First-principles data

Hf2NiS4 in Cm (temperature: 600, doping: 21) was studied in a constant relaxation time in r²SCAN with spin-orbit coupling, where its CRTA Seebeck coefficient α at an n-type doping level of 10²¹ cm⁻³ and 600 K equals -109 μV/K and its Seebeck coefficient at 600 K and a hole concentration of 10²¹ cm⁻³ in the constant relaxation time approximation equals 90 μV/K.

CuK2P in Cmcm (temperature: 600, doping: 21) was studied in a constant relaxation time in r²SCAN with spin-orbit coupling, where its CRTA Seebeck coefficient α at an n-type doping level of 10²¹ cm⁻³ and 600 K equals -56 μV/K and its Seebeck coefficient at 600 K and a hole concentration of 10²¹ cm⁻³ in the constant relaxation time approximation equals 185 μV/K.

Within a constant relaxation time in r²SCAN with spin-orbit coupling, HfS2 in R-3m (temperature: 600, doping: 21) is found to have a CRTA Seebeck coefficient α at an n-type doping level of 10²¹ cm⁻³ and 600 K of -91 μV/K and a Seebeck coefficient at 600 K and a hole concentration of 10²¹ cm⁻³ in the constant relaxation time approximation of 107 μV/K.

Within a constant relaxation time in r²SCAN with spin-orbit coupling, BrClS2Sc2 in Pmm2 is found to have a CRTA Seebeck coefficient α at an n-type doping level of 10²¹ cm⁻³ and 600 K of -189 μV/K and a Seebeck coefficient at 600 K and a hole concentration of 10²¹ cm⁻³ in the constant relaxation time approximation of 76 μV/K.